First-principles data

| Formula | Symmetry | Case | Theory | min. optical phonon freq. at Γ (imag. as negative) [cm⁻¹] |
|---|---|---|---|---|
| CoNiAl₂ | P4/mmm | - | HSE | 177.1 |
| Li2HCl | R-3m | +1% biaxial strain in the (0001) plane | PET-OMat-S (machine-learned potential) | 161.6 |